- C54 TiSi2 (Fddd), As migration by the vacancy mechanism, path: the lowest for long-range travel along one line, on Si's site, paired with a vacancy of Si: r²SCAN (remark: a rival form or path lies close; not checked against measurements) lowest eigenvalue of the saddle-point elastic dipole tensor relative to the orientation-averaged ground state (positive for lattice expansion) 0.8 eV, intermediate principal component of the activation elastic dipole, saddle point minus orientation-averaged ground state (positive if it expands the crystal) 4.4 eV, highest principal value of the activation elastic dipole tensor (saddle point minus orientation-averaged ground state, positive for expansion) 5.7 eV
- bixbyite yttrium sesquioxide, Ge hopping between interstitial positions, path: the lowest for long-range travel, charge 0: PBEsol (remark: a rival form or path lies close; not checked against measurements) lowest eigenvalue of the saddle-point elastic dipole tensor relative to the orientation-averaged ground state (positive for lattice expansion) -6.7 eV, intermediate principal component of the activation elastic dipole, saddle point minus orientation-averaged ground state (positive if it expands the crystal) 0.7 eV, highest principal value of the activation elastic dipole tensor (saddle point minus orientation-averaged ground state, positive for expansion) 9.1 eV
- alpha-quartz SiO2 (P3221), B migration by the interstitial mechanism, path: the lowest for long-range travel along one line, charge +3: r²SCAN (remark: a rival form or path lies close; not checked against measurements) lowest eigenvalue of the saddle-point elastic dipole tensor relative to the orientation-averaged ground state (positive for lattice expansion) -4.8 eV, intermediate principal component of the activation elastic dipole, saddle point minus orientation-averaged ground state (positive if it expands the crystal) -0.8 eV, highest principal value of the activation elastic dipole tensor (saddle point minus orientation-averaged ground state, positive for expansion) 2.3 eV
- m-hafnium(IV) oxide, In hopping between interstitial positions, path: the lowest for long-range travel within one plane, charge +1: r²SCAN (remark: a rival form or path lies close; not checked against measurements) lowest eigenvalue of the saddle-point elastic dipole tensor relative to the orientation-averaged ground state (positive for lattice expansion) 0.9 eV, intermediate principal component of the activation elastic dipole, saddle point minus orientation-averaged ground state (positive if it expands the crystal) 8.6 eV, highest principal value of the activation elastic dipole tensor (saddle point minus orientation-averaged ground state, positive for expansion) 16.1 eV
- 3C-carborundum, Fe hopping between interstitial positions, path: the lowest for long-range travel, charge 0: HSE06 (remark: not checked against measurements) lowest eigenvalue of the saddle-point elastic dipole tensor relative to the orientation-averaged ground state (positive for lattice expansion) -6.8 eV, intermediate principal component of the activation elastic dipole, saddle point minus orientation-averaged ground state (positive if it expands the crystal) 6.1 eV, highest principal value of the activation elastic dipole tensor (saddle point minus orientation-averaged ground state, positive for expansion) 22.7 eV
- hexagonal lanthanum sesquioxide (P-3m1), B–vacancy pair moving on the La sublattice, path: the lowest for long-range travel within one plane, charge -3: HSE06 (remark: a rival form or path lies close; not checked against measurements) lowest eigenvalue of the saddle-point elastic dipole tensor relative to the orientation-averaged ground state (positive for lattice expansion) -13.6 eV, intermediate principal component of the activation elastic dipole, saddle point minus orientation-averaged ground state (positive if it expands the crystal) -6.0 eV, highest principal value of the activation elastic dipole tensor (saddle point minus orientation-averaged ground state, positive for expansion) 5.5 eV
- wolfram, W vacancy migration, path: a nearest-neighbour hop: r²SCAN (remark: a loosely converged saddle; the same calculation in PBEsol missed its lab check) lowest eigenvalue of the saddle-point elastic dipole tensor relative to the orientation-averaged ground state (positive for lattice expansion) -4.7 eV, intermediate principal component of the activation elastic dipole, saddle point minus orientation-averaged ground state (positive if it expands the crystal) 4.6 eV, highest principal value of the activation elastic dipole tensor (saddle point minus orientation-averaged ground state, positive for expansion) 4.6 eV
- elemental silicon, Ge hopping between interstitial positions, path: the lowest for long-range travel, charge 0: HSE06 (remark: a rival form or path lies close; the same calculation in r2SCAN missed its lab check) lowest eigenvalue of the saddle-point elastic dipole tensor relative to the orientation-averaged ground state (positive for lattice expansion) -2.7 eV, intermediate principal component of the activation elastic dipole, saddle point minus orientation-averaged ground state (positive if it expands the crystal) -0.6 eV, highest principal value of the activation elastic dipole tensor (saddle point minus orientation-averaged ground state, positive for expansion) 6.6 eV
- aluminium nitride, Zn hopping between interstitial positions, path: the lowest for long-range travel within one plane, charge 0: HSE06 (remark: a rival form or path lies close; not checked against measurements) lowest eigenvalue of the saddle-point elastic dipole tensor relative to the orientation-averaged ground state (positive for lattice expansion) -1.3 eV, intermediate principal component of the activation elastic dipole, saddle point minus orientation-averaged ground state (positive if it expands the crystal) 1.7 eV, highest principal value of the activation elastic dipole tensor (saddle point minus orientation-averaged ground state, positive for expansion) 5.1 eV
- gallium mononitride, Cr hopping between interstitial positions, path: the lowest for long-range travel within one plane, charge +3: PBEsol (remark: the supercell may bias an open shell's anisotropy; not checked against measurements) lowest eigenvalue of the saddle-point elastic dipole tensor relative to the orientation-averaged ground state (positive for lattice expansion) 0.8 eV, intermediate principal component of the activation elastic dipole, saddle point minus orientation-averaged ground state (positive if it expands the crystal) 6.7 eV, highest principal value of the activation elastic dipole tensor (saddle point minus orientation-averaged ground state, positive for expansion) 11.5 eV
- gallium monoarsenide, F hopping between interstitial positions, path: the lowest for long-range travel, charge -1: PBEsol (remark: the same calculation in r2SCAN missed its lab check) lowest eigenvalue of the saddle-point elastic dipole tensor relative to the orientation-averaged ground state (positive for lattice expansion) -4.6 eV, intermediate principal component of the activation elastic dipole, saddle point minus orientation-averaged ground state (positive if it expands the crystal) 2.9 eV, highest principal value of the activation elastic dipole tensor (saddle point minus orientation-averaged ground state, positive for expansion) 2.9 eV
- zircon-type hafnium(IV) silicate, Cu hopping between interstitial positions, path: the lowest for long-range travel along one line, charge +2: PBEsol (remark: the supercell may bias an open shell's anisotropy; not checked against measurements) lowest eigenvalue of the saddle-point elastic dipole tensor relative to the orientation-averaged ground state (positive for lattice expansion) -1.0 eV, intermediate principal component of the activation elastic dipole, saddle point minus orientation-averaged ground state (positive if it expands the crystal) 1.5 eV, highest principal value of the activation elastic dipole tensor (saddle point minus orientation-averaged ground state, positive for expansion) 1.5 eV